Simulation summary

Within r2SCANh, GaCuSi2N4 (I-4) is found to have a calculated least direct gap of 3.33 eV, a density of 5.11 g/cm³ and an energy above competing phases of 79 meV/atom.

Within PBE0, HfMgO3 (R-3) is found to have a calculated least direct gap of 7.54 eV, a density of 7.25 g/cm³ and an energy above competing phases of 56 meV/atom.

Within HSEsol, InBi2Se4I (C2/m) is found to have a calculated least direct gap of 1.84 eV, a density of 7.01 g/cm³ and an energy above competing phases of 1 meV/atom.

HfIn2F6 (P-3m1) was studied in PBE, where its calculated least direct gap equals 3.25 eV.